Computed values

formula	space group	system	functional	remark	result
a regular Si-N bond near the interface of Si3N4 on the polar faces of Al0.25Ga0.75N	-	1.1 Å into the amorphous Si3N4 from interface 2, the N face, (000-1), of Al0.25Ga0.75N against Si3N4, total charge 0, reaction: Si-N + HF → Si-F + H-N	r²SCAN+rVV10 + transition-state theory with a kT/h prefactor	one path at one site in one model; the bonds that change differ from those named; may include a change elsewhere in the stack; not checked against measurements	log₁₀ of the forward reaction rate (s⁻¹) including zero-point energy at 125 °C -26.6; log₁₀ of the forward reaction rate (s⁻¹) including zero-point energy at 400 °C -10.3; zero-point-corrected log10 of the reverse reaction rate in s⁻¹ at 125 °C -29.8; zero-point-corrected log10 of the reverse reaction rate in s⁻¹ at 400 °C -12.1
CuAu-I ordered InGaAs2	-	Fe substitutional on Ga (FeGa), atomically ordered alloy, global-minimum geometry for each charge state q	r2SCAN	not checked against measurements	minimum principal component of the elastic dipole tensor for q = 0 (positive = expansive) -1.1 eV; P2 (q = 0), elastic dipole tensor eigenvalue with P1 ≤ P2 ≤ P3 (positive for expansion) -0.5 eV; highest principal component of the elastic dipole tensor, P_max (charge state 0, positive for expansion of the host) -0.5 eV
pristine tungsten (110) substrate	-	N atom (bonded to 2 N, and to W of the surface) of intact adsorbed benzotriazole, adsorbate coverage of 0.88 per nm²	RPBE ΔSCF on r²SCAN+rVV10 geometries	not checked against measurements	core-level N 1s binding-energy shift (relative to N bonded to 2 N in gaseous benzotriazole, after adding the adsorbate-free surface's work function) -2.18 eV
HfSiO4	I41/amd	La on Hf's site next to Si on Hf's site, in its lowest form at each charge	HSE06	the supercell may bias an open shell's anisotropy; not checked against measurements	lowest principal value of the elastic dipole tensor for q = -2, EF = E_VBM (positive = expansive) 26.8 eV; second-largest principal value of the elastic dipole tensor Pij at q = -2 with the Fermi level at the valence band edge (positive sign for expansion) 31.5 eV; largest principal value of the elastic dipole tensor in charge state -2 with the Fermi level at the VBM (positive for lattice expansion) 33.2 eV
amorphous In-Ga oxide (In:Ga = 1:5)	-	Ga atom (bonded to 4 O; 3.70 Å from the defect) at an O vacancy holding two H (charge 0; as two H on metals; the missing O was bonded to 1 In and 2 Ga; nearest metals Ga at 1.6 Å, Ga at 2.1 Å, In at 2.4 Å, Ga at 3.2 Å and Ga at 3.6 Å)	LAK on r²SCAN geometries	such values missed their lab check; a learned potential made the glass	nuclear quadrupole coupling constant C_Q of ⁷¹Ga 8.9 MHz
Mo	Im-3m	Cl on one Mo site paired with F displaced from the center of a second, vacant Mo site, supercell of 108 sites, pair distance 3.09 Å, ideal sites 4.46 Å apart, 3 shared host neighbours, F with 5 neighbouring Mo	PBEsol on rescaled r²SCAN geometries	the same calculation in r2SCAN missed its lab check on indium's pairs in Cu and Ag; may include binding to the vacancy beside F; the interaction reaches far, so further shells and periodic images may matter	pair binding energy (positive when binding is favorable) -0.009 eV
Ru(acac)2(CO)2(ads) → Ru(acac)2(CO)(ads) + CO(ads) on H-precovered Ru(10-15) (8.9 H/nm²)	-	1.69 nm² cell, acac: acetylacetonate	harmonic transition-state theory on RPBE//rev-vdW-DF2	any barrier to entering the layer is left out; may be too fast, as any rise to the separated fragments isn't counted	log10 of the reactive sticking coefficient at 300 °C, neglecting site blocking by the layer -17.3
alpha-quartz SiO2	P3221	Hf on Si's site next to interstitial O, charge +2, spin 1, about C1 symmetry, nucleus: Si with 4 O at 1.56 to 1.90 Å, 2.73 Å from the atom with the most spin	r²SCAN on HSE06 geometries	the isotropic part lacks core polarization	A_iso(²⁹Si) -14.0 MHz; ²⁹Si anisotropic hyperfine parameter b (with A∥ = a + 2b) -2.78 MHz
luzonite Ga3AlAs4	-	F substitutional on As (FAs), chemically ordered alloy	r2SCAN	-	nearest-neighbour F–Al distance, charge state +2 1.74 Å; displacement of F from the lattice site in charge state +2 0.62 Å; nearest-neighbour F–Al distance, charge state 0 1.79 Å; displacement of F from the lattice site in charge state 0 1.20 Å; nearest-neighbour F–Al distance, charge state -2 1.71 Å; displacement of F from the lattice site in charge state -2 1.18 Å
amorphous oxide with a metal composition of In:Ga:Zn = 2:1:3	-	O atom (of a hydroxyl; neighbours Zn at 2.01 Å (which has 5 O), Zn at 2.01 Å (4 O), Zn at 2.02 Å (4 O); H at 0.971 Å; 0.97 Å from the defect) at interstitial H (charge +1; as a hydroxyl; nearest metals Zn at 2.2 Å, Zn at 2.4 Å, Zn at 2.4 Å, Zn at 2.5 Å and Zn at 3.2 Å), broadened by 1 eV, energy scale aligned to the experimental peak of ZnO	r²SCAN with half a core hole	not checked against measurements; a learned potential made the glass; includes a lasting rearrangement of the glass	O K-edge absorption cross section at the 1st of 2 peaks 0.74 Mb; oxygen K-edge photoabsorption cross section at peak 2 of 2 1.32 Mb
aqueous reaction SiF3-N(SiH3)2 + H3PO4 + H3O⁺ (Si–N cleavage, silicon nitride cluster model)	-	associative route in 1 M pre-associated etchant with 3 extra explicit solvent waters	LC-ωPBE-D3(BJ)/SMD//B3LYP-D4	this method missed its lab check; ωB97M-V's Si-N barriers are far below those from measured etch rates	ΔG‡(25 °C, largest rise from reactants or any earlier minimum) 40.6 kJ mol⁻¹; common logarithm of the transition-state theory (TST) rate per bond per second with 1 molar pre-associated etchant at 25 °C 5.7
Ru2Al3	I4/mmm	free-standing 0.87 nm thick (110) film, 4 atomic layers	PBEsol on rescaled r²SCAN geometries	this method missed its lab check on elements' work functions	work function Φ 4.66 eV
β-Ga2O3	-	Mg–Sn complex (MgGa–SnGa), charge +1, spin 1/2, on the Ga site with 6 O at a mean 2.00 Å and the Ga site with 6 O at a mean 2.00 Å, about C1 symmetry, nucleus: Mg with 6 O at 1.98 to 2.12 Å, part of the defect, 2.12 Å from the atom with the most spin	PBEsol on HSE06 geometries	the isotropic part lacks core polarization	²⁵Mg Fermi contact term a_iso 1.84 MHz; anisotropic ²⁵Mg hyperfine coupling constant b (A∥ = a + 2b) -0.15 MHz
MgF2(110) facet	-	ligand transfer F* + SiCl4 → Cl* + SiFCl3, which hands Cl to a top Mg atom (originally bonded to 5 F), cell area 1.58 nm²	ωB97M-V//r²SCAN+rVV10	not checked against measurements	adsorption energy of the reactant in the initial state, negative when bound -0.71 eV; ΔE_rxn (separated reactants → adsorbed products, before desorption) -0.42 eV
Se1 Zn1	-	P substitutional on Se (PSe), total magnetic moment 0 μB for q = +1 and 1 μB for q = 0	HISS	such values missed their lab check	lattice relaxation energy in charge state 0, starting from the relaxed structure of charge state +1 2.69 eV
Al3 Ni2	P-3m1	Zr diffusing by the vacancy mechanism, at a Ni lattice site with a paired Ni vacancy, rich limits bounded by the pure elements or by spontaneously forming vacancies, no competing compounds included	PBEsol on r²SCAN geometries	the same calculation in r2SCAN missed its lab check; an upper bound; diffusion in real samples may be far faster	activation energy of diffusion with equilibrium vacancies, Ni-rich 3.94 eV; activation energy of diffusion with equilibrium vacancies, Al-rich 2.38 eV
pristine (110) facet of Nb	-	ordered monolayer of the carboxylic acid C5H10O2 (R-COOH → RCOO* + ½ H2, R = butyl), 2-molecule cell, 5.21 molecules/nm²	rev-vdW-DF2	this kind of calculation missed its lab check; a carboxylate has bent over, and binds through its carbon too	coating thickness t (highest atom of the surface before coating to highest atom of the monolayer, H ignored) 7.0 Å
exchange reaction WBr5(g) + GeH4(g) → WHBr4(g) + GeH3Br(g)	-	-	CCSD(T)//ωB97X-D3(BJ)	not checked against measurements; strong spin-orbit coupling is left out	enthalpy of reaction at 298 K 8.4 kJ mol⁻¹
bare NiSi(010), in the setting Pnma, whose b is the shortest axis	-	surface Si atom (bonded to 4 Ni and Si, and to N of the adsorbate; 0.2 Å above the adsorbate-free surface's top heavy atom) beside intact adsorbed SiMe3(NHSiMe3), coverage 0.44 per nm²	r²SCAN+rVV10	the thin slab distorts; the surface is metastable, as it has a lower form; at best metastable, as a reacted form is lower	minimum bond distance r_min(Si–Ni) 2.27 Å; d_max(Si–Ni) 2.43 Å; silicon–silicon bond length 2.51 Å; surface–adsorbate Si–N bond length 2.03 Å
bismuth interstitial in amorphous TaC	-	relaxed from the largest voids, site-averaged	r2SCAN	a learned potential made the glass	Bader partial charge of bismuth at the transition state of the lowest-activation-energy hop -0.24 e; V_Bader(Bi) at the lowest-barrier saddle point 24.1 Å³; magnetic moment on Bi at the transition state for the lowest-energy-barrier hop 0 μ_B; distance from Bi to its nearest atom at the easiest hop's saddle 2.47 Å
GaN(10-10), with one NH2 on each top Ga and one H on each top N	-	reaction N-H* + SiH3(NiPr2) → N-SiH3* + HNiPr2 (first ligand exchange), 0.99 nm² cell	r²SCAN+rVV10	-	calculated pre-reaction bandgap of the thin slab with surface states included 2.56 eV; calculated thin-slab band gap including surface states after the reaction and removal of any gaseous product 2.57 eV
Hf1 O4 Zr1	Cmmm	Mn in an interstitial position (Mn_i), growth conditions chosen to minimise the dopant's formation energy, Mn chemical potential 0 eV referenced to the element	r²SCAN with HSE06 band edges	a lower state may be missing; not checked against measurements	formation energy (charge -3, Fermi level at VBM) 17.41 eV; E_form (EF at midgap) 0.02 eV
reaction Sc(Me-amd)3* → Sc(Me-amd)2* + Me-amd* on Al/Sc-terminated Al3Sc(111) precovered with 2.5 CH3CH(CH2)CH3 per nm²	-	2.03 nm² cell, Me-amd: N,N'-dimethylacetamidinate	harmonic transition-state theory on RPBE//rev-vdW-DF2	may be too fast, as any rise to the separated fragments isn't counted; the reactant is unbound in this method, so this means little	log₁₀ of the forward rate constant kf (s⁻¹) at 200 °C 3.2; log₁₀ of the forward rate constant kf (s⁻¹) at 300 °C 4.9; log₁₀ of the forward rate constant kf (s⁻¹) at 400 °C 6.1
P on Si's site with added H near the interface of HfO2/SiO2 on Si(001)	-	at a depth of 3.1 Å in Si, measured from interface 1 between its upper (001) face and SiO2	TASK	one site in one model; one charge is only metastable; the passivant doesn't stay bonded at the defect; the same calculation in HSE06 missed its lab check	thermodynamic charge-state transition energy (+2/+1) from the top of the silicon valence band -0.07 eV; thermodynamic charge-state transition energy (+2/0) from the top of the silicon valence band -0.11 eV; thermodynamic charge-state transition energy (+1/0) from the top of the silicon valence band -0.15 eV